1. near-interface V_O–N defect in the o-HfO₂(100)/a-SiO₂ stack, 0.3 Å from interface 1, on the orthorhombic HfO₂ side: DFT-r2SCAN (remark: one site in one model; a metastable level in HSE06; includes a wider rearrangement of the stack; the same calculation in HSE06 missed its lab check) defect charge transition energy (+2/+1) above the valence band edge of orthorhombic HfO₂ 1.44 eV, defect charge transition energy (+1/0) above the valence band edge of orthorhombic HfO₂ 1.01 eV